DFT results

Crystal, Symmetry, Case, Functional, Nearest-neighbor distance averaged over all atoms [Å], Shortest Zn nearest-neighbour distance [Å], Longest Zn–X distance (X = first-shell neighbor) [Å]
Mg1 O2 Zn1, No. 160, "-4.5% biaxial strain in the (0001) plane, other dimensions held", GGA-PBE, 1.931, 1.947, 1.957